{"compound": "wurtzite ZnO(0001) capacitor with Zr(0001) electrodes under short-circuit boundary conditions", "system": "8 cation planes thick, hcp Zr strained to fit the film, single domain, at the interface that the polarization points toward", "method": "r2SCAN+rVV10", "remark": "not checked against measurements; an interface reacted", "areal number density of film O to electrode Zr contacts [per nm²]": 66.5, "length of the shortest contact between oxygen in the film and zirconium in the electrode [Å]": 2.29, "avg. contact length, film O to electrode Zr [Å]": 2.30, "areal number density of film Zn to electrode Zr contacts [per nm²]": 33.3, "length of the shortest contact between zinc in the film and zirconium in the electrode [Å]": 2.81, "avg. contact length, film Zn to electrode Zr [Å]": 2.82}
{"compound": "Ru", "space_group": "#194", "system": "free-standing 0.68 nm thick (11-20) film, thickness: 5 atomic layers, top-side adsorbate: ordered H at 5 atoms/nm², temperature: 300 K, transport direction: [0001]", "method": "RPBE on rescaled r2SCAN geometries", "remark": "not checked against measurements; functionals differ widely on its moments", "conductance per unit width in the ballistic limit [G₀/nm]": 8.07, "ballistic Landauer conductance per cross-sectional area G/A [×10¹⁵ S/m²]": 0.914, "ratio of ballistic conductance per cross-sectional area to that of the bulk": 0.554, "(σ/τ)/(σ/τ)_bulk at equal constant τ": 0.235, "ratio of majority-spin to total ballistic conductance [%]": 49, "ballistic conductance ratio G/G_clean (same crystallographic direction)": 0.680}
{"compound": "a-InGaZnO4 at a low density of 4.75 g/cm³", "system": "Zn atom (bonded to 4 O; 3.60 Å from the defect) at an O vacancy (charge +2; the missing O was bonded to 3 In and 1 Ga; nearest metals In at 2.0 Å, In at 2.2 Å, Ga at 2.4 Å, In at 2.8 Å and Zn at 3.6 Å)", "method": "HSE06 on r2SCAN geometries", "remark": "such values missed their lab check; a learned potential made the glass; includes a lasting rearrangement of the glass", "⁶⁷Zn C_Q [MHz]": -17.3}
{"compound": "aqueous cleavage of the Si-Si bond of SiF3-SiH2BH3⁻ (a cluster model of boron-doped silicon) by F⁻", "system": "associative pathway, 3 additional explicit waters, etchant concentration 1 mol/L", "method": "DLPNO-CCSD(T)/CBS//B3LYP-D4 plus ωB97M-V/SMD solvation", "remark": "this method missed its lab check; continuum solvation is poor at so high a charge; a lower path may exist", "effective activation Gibbs energy at 25 °C (maximum rise above the lowest preceding minimum, reactants included) [kJ mol⁻¹]": 140.1, "log10 of the Eyring rate constant per bond (s⁻¹) at 25 °C and 1 M etchant": -11.8}
{"compound": "hydroxylated monoclinic HfO2(-111), with 2.3 terminal OH and 2.3 bridging OH per nm²", "system": "band of the bend of OH bonded to two Hf (the 4th highest in wavenumber of 4 such; one mode per cell) at the reacting site after the step O-H* + Si(nPr)Cl3 → O-Si(nPr)Cl2* + HCl, 1.3 nm² cell", "method": "DFT (PBEsol)", "remark": "not checked against measurements; the product may have lower forms", "infrared intensity I⊥ (per cell, field perpendicular to the surface plane) [km/mol]": 3.8}
{"compound": "amorphous GeO2", "system": "reaction Ge-O + NH3 → Ge-NH2 + H-O of one molecule with one Ge-O bond, at one 1.77 Å bond picked for a low transition state, with the attacked Ge bonded to 4 O, and the leaving O to 2 Ge at an angle of 114° to the bond", "method": "PBE0-D3(BJ) on r2SCAN+rVV10 geometries", "remark": "a learned potential made the glass", "calculated band gap at Γ of the host cell before the molecule is added [eV]": 5.71, "calculated Γ-point band gap of the supercell in the pre-reaction complex [eV]": 5.08, "calculated supercell bandgap at the Γ point in the transition state [eV]": 4.42, "calculated Eg(Γ) of the product cell [eV]": 4.76}
{"compound": "the gas-phase ion-pair formation e⁻ + BMe2(SiMe3) → BMe(SiMe3)⁺ + CH3⁻ + e⁻", "method": "r2SCAN-D4//ωB97X-D3(BJ)", "remark": "not checked against measurements", "thermochemical reaction threshold ΔE(0 K) [eV]": 10.10}
{"compound": "Mo atom inserted into amorphous SrTiO3", "system": "charge +5, Fermi level at the gap centre, ⟨lowest-energy site⟩ averaged over the simulation cells", "method": "PBEsol on r2SCAN geometries", "remark": "not checked against measurements; a learned potential made the glass; this method may prefer other sites", "solution energy referenced to bulk Mo [eV]": -0.30, "insertion energy relative to an isolated Mo atom [eV]": -7.42}
{"compound": "rearranged form of amorphous Al2O3 with OH, after replacing 1.8 OH per nm² by Br", "system": "reaction OH(surface) + HBr(g) → Br(surface) + H2O(g), 1.11 nm² cell", "method": "RPBE//r2SCAN+rVV10", "remark": "not checked against measurements; a rebuilt layer, which a real surface needn't reach; one patch of a glass that a learned potential made", "avg. reaction energy, initial coverage 0.9 nm⁻², final coverage as stated [eV]": 0.52}
{"compound": "NH2/NH-terminated a-Si3N4 (4.3 NH2 nm⁻², 4.3 NH nm⁻²)", "system": "etch step (*N)2(*NH)SiF + HCl(g) → (*N)2SiClF···*NH2 (HCl adding across the Si-N back bond (to *NH)), reacting Si with initial Si–F 1.61 Å and Si–N 1.70, 1.78 and 1.82 Å, 1.16 nm² supercell", "method": "HSE06-D3(BJ)//r2SCAN+rVV10", "remark": "not checked against measurements; a proton is already shared or passed in the adsorbed state; one patch of a glass that a learned potential made; one site of one small amorphous model; the surface is metastable, as it has a lower form", "energy of adsorption before reaction (negative = favourable) [eV]": -1.17}
{"compound": "gas-phase ion-pair formation e⁻ + Nb(O)Et3 → Nb(O)Et2⁺ + C2H5⁻ + e⁻", "method": "PBE0-D3(BJ)//ωB97X-D3(BJ)", "remark": "not checked against measurements", "thermochemical reaction threshold ΔE(0 K) [eV]": 9.36}
{"compound": "isolated Mo adatom on Al(111) with 25% Cu in the top layer", "method": "DFT (PBEsol)", "remark": "the same calculation in r2SCAN+rVV10 missed its lab check on metal adatoms; the adatom is metastable, as it's lower once it enters or rearranges the surface; the adatom is partly embedded, or the surface buckles under it; functionals disagree on its spin; the added element's arrangement is assumed", "Ead, free-atom reference (negative for exothermic adsorption) [eV]": -4.732}
{"compound": "α-cristobalite SiO2(101) with a single-silanol density of 4.9 nm⁻²", "system": "band of the torsion of OH bonded to Si (one mode per cell) at the reacting site after the step Zn-O-H* + Hf(NMe2)4 → Zn-O-Hf(NMe2)3* + HNMe2 (earlier: ZnMe2 binds at O-H and loses Me as CH4, then H2O replaces the grafted group's Me with OH, releasing CH4), cell area 1.6 nm²", "method": "r2SCAN+rVV10", "remark": "not checked against measurements; the product may have lower forms", "infrared intensity I⊥ (per cell, field perpendicular to the surface plane) [km/mol]": 17}
{"compound": "diffusion of the interstitial C along the coincidence interface of tetragonal MoSi2(110) with Si-terminated 3C-SiC(111)", "system": "4:9 heterointerface supercell, azimuthal angle 0.1°, misfit strain of -2% and -2.3% accommodated in SiC", "method": "DFT (PBEsol)", "remark": "the same calculation in r2SCAN missed its lab check; an idealized interface", "migration energy along [-111] [eV]": 2.17, "Em in the plane, perpendicular to [-111] [eV]": 2.56, "excess migration barrier over bulk for the easiest direction [eV]": 1.76, "migration barrier in the easiest direction minus the bulk's, plus the segregation energy [eV]": -2.28}
{"compound": "a Ga dangling bond (backed by three N) with added SH near the interface of Si3N4 on the polar faces of GaN", "system": "0.6 Å into the GaN from interface 1, the Ga face, (0001), of GaN against Si3N4", "method": "TASK", "remark": "one site in one model; shallow levels aren't counted; a lower structure may be missing; the passivant also bonds to other atoms; a nearby site is lower; a lower state of another sort isn't counted; its depth differs with its charge", "equilibrium charge state with EF = E_VBM of GaN [e]": 2, "stable defect charge state at EF = EC of GaN [e]": 0.00}
{"compound": "a-In–Ga–Zn–O with cation ratio In:Ga:Zn = 2:1:2", "system": "Ga atom (bonded to 4 O; 3.81 Å from the defect) at an O vacancy with one H 2.1 Å away (charge -1; as H on metal; the missing O was bonded to 3 In and 1 Zn; the metals nearest to the vacant site are Zn at 1.7 Å, In at 1.7 Å, In at 2.1 Å, In at 2.6 Å and Zn at 3.6 Å)", "method": "LAK on r2SCAN geometries", "remark": "such values missed their lab check; a learned potential made the glass; it may ionize in a larger cell; metals trap two of the electrons, and in HSE06 such forms are almost never as stable as charge +1", "quadrupole interaction constant C_Q of the ⁷¹Ga nucleus [MHz]": -16.0}
{"compound": "HfO2 with the monoclinic P21/c structure and dual cation substitution by Sc (12.5%) and Mo (6.25%)", "system": "relaxed lattice parameters and positions (zero stress), one Hf26Sc4Mo2O64 SQS, no configurational averaging", "method": "HSE06 on r2SCAN+rVV10 geometries", "remark": "not checked against measurements", "ΔE_HOMO relative to the polar Pca2_1 phase, aligned at the anions [eV]": 0.05, "ΔEC relative to the polar Pca21 phase (aligned at the anions) [eV]": -0.01}
{"compound": "amorphous In-Ga oxide (In:Ga = 1:1)", "system": "Ga atom (bonded to 4 O; 2.98 Å from the defect) at interstitial H (charge -1; as H on metal; nearest metals Ga at 1.5 Å, Ga at 2.6 Å, Ga at 2.9 Å, In at 2.9 Å and Ga at 3.0 Å)", "method": "HSE06 on r2SCAN geometries", "remark": "such values missed their lab check; a learned potential made the glass; usually not the lowest form at this charge; includes a lasting rearrangement of the glass", "quadrupole interaction constant C_Q of the ⁷¹Ga nucleus [MHz]": -13.5}
{"compound": "wurtzite GaN", "system": "F on the N site next to a vacancy on the Ga sublattice, most stable geometry for each charge state", "method": "DFT (r2SCAN)", "remark": "the spin is unsure; not checked against measurements", "defect relaxation volume in charge state +1 at EF = E_VBM [Å3]": 4.8, "charge-state +1 relaxation volume, Fermi level pinned to the conduction band edge [Å3]": 10.5, "formation energy shift per percent of tensile biaxial (001) strain, q = +1, at EF = EV [meV/%]": -139, "strain sensitivity of the defect formation energy under [100] uniaxial tensile stress, signed minimum over orientations (q = +1, Fermi level at VBM) [meV/%]": -59, "maximum strain derivative of the defect formation energy over orientations, uniaxial tension along [100], charge state +1, Fermi level at the VBM [meV/%]": -22}
{"compound": "β-ZrF4(100) with one added ZrF4 unit", "system": "reaction Zr* + 4 F* + 3 SiI4(g) → ZrFI3(g) + 3 SiFI3(g) at the added Zr atom (originally bonded to 6 F), 1.54 nm² cell", "method": "HSE06-D3(BJ)//r2SCAN+rVV10", "remark": "r2SCAN+rVV10 missed its lab check on which materials etch", "net reaction energy per atom removed [eV]": 1.13}
{"compound": "amorphous oxide of In and Zn in the atomic ratio 2:1", "system": "O atom (bonded to 2 In and 2 Zn; 3.64 Å from the defect) at interstitial H (charge -1; as H on metal; nearest metals In at 1.9 Å, In at 2.0 Å, Zn at 2.5 Å, Zn at 2.8 Å and In at 3.0 Å)", "method": "DFT (r2SCAN)", "remark": "such values missed their lab check; a learned potential made the glass; usually not the lowest form at this charge", "¹⁷O C_Q [MHz]": -1.89, "asymmetry parameter η of the electric field gradient tensor": 0.34}
{"compound": "BAs", "space_group": "#216", "system": "tensile axis ∥ [210], all other σij = 0", "method": "RPBE", "tensile Cauchy stress σ at a strain of 15% [GPa]": 27.7, "tensile Cauchy stress σ at a strain of 17.5% [GPa]": 29.7, "tensile Cauchy stress σ at a strain of 20% [GPa]": 31.1, "tensile Cauchy stress σ at a strain of 22.5% [GPa]": 31.7, "tensile Cauchy stress σ at a strain of 25% [GPa]": 31.6, "tensile Cauchy stress σ at a strain of 27.5% [GPa]": 30.8}
{"compound": "bare anatase TiO2(101)", "system": "reaction Ti(CF3COO)4* + 4 H* (on O) → Ti vacancy holding 4 H + Ti(CF3COO)4(g) at a top Ti atom (originally bonded to 5 O), 1.55 nm² cell", "method": "ωB97M-V//r2SCAN+rVV10", "remark": "not checked against measurements; a state may be metastable; the last uptake includes an O atom's return to its site", "energy to desorb the etch product [eV]": 4.63}
{"compound": "VSi2", "space_group": "#180", "system": "free-standing 0.82 nm diameter [0001] nanowire, 27 atoms per unit cell, composition V9Si18, T = 300 K, transport along the wire axis", "method": "RPBE on rescaled r2SCAN geometries", "remark": "not checked against measurements", "ballistic conductance at E − EF = -0.2 eV [G₀]": 1.93, "ballistic conductance at E − EF = -0.1 eV [G₀]": 1.83, "ballistic conductance at E − EF = +0.1 eV [G₀]": 1.51, "ballistic conductance at E − EF = +0.2 eV [G₀]": 1.62}
{"compound": "cubic Y2O3", "space_group": "Ia-3", "system": "Al on Y's site next to Hf on Y's site, in its lowest form at each charge", "method": "hybrid DFT (HSE06)", "remark": "not checked against measurements", "E(0/-) - E_VBM [eV]": 5.37, "pressure derivative of the (0/-1) level position above the valence-band maximum [meV/GPa]": 80, "d[EC − ε(0/-1)]/dP [meV/GPa]": -51}
{"compound": "O-site N near the a-Al2O3/a-InGa3Zn2O8 interface", "system": "a-InGa3Zn2O8 side, 6.3 Å from interface 1, local coordination 1 Ga + 2 In + 1 Zn", "method": "HISS", "remark": "one site in one model; includes a wider rearrangement of the stack; not converged with the cell's size; an unsure charge correction; its depth differs with its charge; the same calculation in HSE06 missed its lab check", "effective correlation energy U_eff at charge state +2 [eV]": -0.92}
{"compound": "one N atom on free-standing h-BN monolayer with a V2 divacancy", "system": "at the maximum of the minimum-energy path through the sheet", "method": "RPBE-D3(0) on r2SCAN+rVV10 geometries", "remark": "bonds of the sheet break open; the top is no saddle, but the path's highest minimum; changing places with one of the sheet's atoms may be far easier", "total magnetization [μB]": 1, "maximum magnitude of an atomic moment opposed to the main moment, PAW-sphere integrated [μB]": 0.42, "largest site-projected magnetic moment, absolute value within its PAW sphere [μB]": 0.54}
{"compound": "amorphous oxide of In and Zn in the atomic ratio 1:2", "system": "In atom (bonded to 5 O at 2.07 to 2.31 Å), defect-free, melt-quenched sample 6", "method": "HSE06 on r2SCAN geometries", "remark": "such values missed their lab check, which had only other elements; a learned potential made the glass; the sign means little, as η is near 1", "C_Q(¹¹⁵In) [MHz]": -200}
{"compound": "InSb(110) clean surface", "system": "reaction Zn(C2H5)2(g) → ZnC2H5* + C2H5* (dissociative adsorption; ZnC2H5 goes to the Sb atom and C2H5 to the In atom) at two bonded surface atoms (bare In and bare Sb), 1.80 nm² surface cell", "method": "r2SCAN+rVV10", "q_Bader of the reacting Sb atom at the TS [e]": -0.62, "q_Bader of the reacting In atom at the TS [e]": 0.60, "q_Bader of the reacting Zn atom at the TS [e]": 0.69, "q_Bader of the reacting C atom at the TS [e]": -0.37}
{"compound": "bare Pd(111)", "system": "C atom (in CH3; bonded to 3 H, and to Pd of the surface; one of 2 alike) of reacted GaMe3 (split into CH3Ga (on Pd) and 2 × CH3 (on Pd)), coverage 0.95 per nm²", "method": "r2SCAN on r2SCAN+rVV10 geometries", "remark": "other products may be lower", "Bader charge on C in the ground state [e]": -0.18, "C Bader charge (core-hole state, incl. hole charge) [e]": -1.08, "change in adsorbate Bader electron population from the ground state to the core-hole state (overestimates electron transfer)": 0.81}
{"compound": "dimerized silicon (100)-(2×1) with one Si–H bond per dimer atom", "system": "reaction Si-H* + Ta(OEt)5 → Si-Ta(OEt)4* + EtOH (ligand exchange on a hydrogen-ended surface), 1.18 nm² supercell", "method": "r2SCAN+rVV10", "remark": "not checked against measurements", "pre-reaction adsorption energy (negative = energetically favorable) [eV]": -0.81, "energy of the separated products relative to the separated reactants [eV]": 0.46, "net energy change for adsorption plus surface reaction, starting from separated reactants and excluding product desorption [eV]": -0.20, "volatile by-product desorption energy [eV]": 0.66}
{"compound": "Ru/o-Hf0.5Zr0.5O2/Ru stack in short circuit ((111)-oriented Pca2_1 film, (0001)-oriented metal)", "system": "6 cation planes thick, ordered alloy, hcp Ru strained to fit the film, abrupt single-domain model, polarization counted from cubic fluorite, with Hf in place of all the outermost cations at its top interface, polarized away from the top interface", "method": "LDA on r2SCAN+rVV10 geometries", "remark": "not checked against measurements", "internal electric field along the film normal (positive along the polarization) [MV/cm]": 1.8}